{"formula": "tetragonal Mg₅Ni₂Ge", "sg": "I4/mcm", "xc": "PBEsol, quasi-harmonic to first order", "PBEsol coefficient of linear thermal expansion (CLTE) at 300 K, averaged over the three axes [10⁻⁶/K]": 15.4, "linear thermal expansivity α averaged from 300 K to 1000 K using the PBEsol functional [10⁻⁶/K]": 16.3, "mode-averaged Grüneisen parameter at 300 K calculated with the PBEsol functional": 1.26, "isochoric thermal pressure coefficient at 300 K calculated with the PBEsol functional [MPa/K]": 2.76}